First-principles data

Mg5Ag2 [C2/c, monoclinic]
functional: r²SCAN
unscreened plasma frequency: 6.15 eV
root-mean-square Fermi velocity: 9.77 ×10⁵ m/s
λ × ρ0: 13.6 ×10⁻¹⁶ Ω m²
minimum unscreened plasma frequency: 5.83 eV
largest principal plasma frequency: 6.53 eV
ρλ product along the best axis: 12.4 ×10⁻¹⁶ Ω m²